Compound, Space group, Theory, Remark, E_form [eV per atom]
rhombohedral LuCoH6, R-3m, BLYP, -, -0.3
cubic LaPd4Zn, F-43m, BLYP, doubtful: it includes the strain energy of another functional's geometry, -0.6
tetragonal PdAu2Zn, P4mm, LDA, doubtful: it includes the strain energy of another functional's geometry, -0.2
Si2Sb2Te3Se3, P1, MACE-MPA-0+D3(BJ) (machine-learned potential), -, -0.2